1. CaMnF5 in C2/c, In substituting for Ca, 1 in 4: r2SCAN+rVV10 (remark: not the ground state) total spin magnetic moment of the cell 17 μB, maximum local spin moment 3.716 μB
2. Sr2TiCrO6 in Fm-3m, N substituting for O, 1 in 24: HSEsol total spin magnetic moment of the cell 7 μB, maximum local spin moment 1.762 μB